First-principles data

Q: What does r2SCAN+rVV10 give for C8H12N6NiO2S2 in P21/c, monoclinic?
A: The valence band effective density of states Nv at 300 K is 2.5e+20 cm^-3 and the energy separation to the next valence band of the same spin is 0.02 eV.

Q: What does r²SCAN give for La5AgSn2 in I4/mmm, tetragonal?
A: The Vzz(Sn) is 8.59 ×10²¹ V/m² and the (Vxx − Vyy)/Vzz at the Sn site is 0.45.